First-principles data

Cl2 O7 Sm2 Ta2 [C2/m, No. 12] by DD-r²SCANH (remark: 4f levels left out) -> calculated band gap 5.51 eV
bismuth trioxide (Bi2O3) [Pbcn, No. 60] by r2SCAN -> magnetization M 0.00 μB/atom
Al3 Bi2 C3 Zr2 [P6_3/mmc, No. 194] by r²SCAN+rVV10 -> density ρ 7.12 g cm⁻³, decomposition energy (negative if stable) 114 meV/atom, cohesive energy (E_coh) 5.54 eV atom⁻¹, DOS(E_F) 0.23 per eV per atom
Ga3AlO6 [Pna21], (010) surface by band alignment in G0W0 (on r²SCAN's bands) -> G0W0 ionization potential 9.81 eV, one-shot GW electron affinity at the most stable facet 4.12 eV
magnesium zinc nickel oxide Mg5Zn2NiO8 [P4/mmm, No. 123], face: (0 0 1) by a learned potential, on slabs that it relaxed and DFT didn't -> area-weighted surface energy of the Wulff shape (MLIP-relaxed slabs, no DFT relaxation) 1.07 J m⁻², fractional contribution of the dominant facet family to the Wulff surface area, using MLFF-relaxed rather than DFT-relaxed slabs 65 %, flatness of the equilibrium crystal shape from slabs relaxed with a machine-learning potential rather than DFT 1.08, elongation of the equilibrium crystal shape from slabs relaxed with a machine-learned potential rather than DFT 1, Wulff shape sphericity (MLIP-relaxed slabs, no DFT relaxation) 0.81, relative area of the {001} form in the equilibrium morphology (slabs optimised with a machine-learning force field, not by DFT) 35 %
Ca7 Cs1 F1 O31 W8 [P1, No. 1] by r²SCANh -> density ρ 6.08 g cm⁻³, decomposition energy (negative if stable) 51 meV/atom
YPtSbO6 [P-31c] by r2SCAN -> magnetization M 0.00 μB/atom
Sr3Ag2As3 [Cmcm] by r2SCAN -> bulk modulus 48 GPa